Computed values

Compound; System; Functional; Remark; Mo 3d5/2 core-level binding energy (CLBE, Fermi-level reference, aligned to one measured peak) [eV]; EB(Mo 3d5/2) − EB(substrate Mo 3d5/2) [eV]
bare Mo(110); "surface Mo atom (bonded to 10 Mo, and to C and Ru of the adsorbate; level with the adsorbate-free surface's top heavy atom) beside intact adsorbed (2,4-dimethylpentadienyl)(ethylcyclopentadienyl)ruthenium, coverage 0.89 per nm²"; PBEsol ΔSCF on r²SCAN+rVV10 geometries; "its lab check passed, but had no case like this; partly dissociated, with a bond stretched by over 18%"; 227.79; -0.11